First-principles data

With PBEsol ΔSCF on r²SCAN+rVV10 geometries, we obtain for a surface Ru atom (bonded to 9 Ru, and to In of the adsorbate; level with the adsorbate-free surface's top heavy atom; one of 3 alike) beside reacted InMe3 (split into CH3In (on Ru) and 2 × CH3 (on Ru)) on clean (0001) surface of ruthenium (surface coverage 0.99 nm⁻²) (remark: its lab check passed, but had no case like this; other products may be lower) a core-level Ru 3d5/2 binding energy (from the Fermi level, calibrated to one measured line) of 279.63 eV and a core-level Ru 3d5/2 binding-energy shift (relative to the substrate's own line) of -0.36 eV.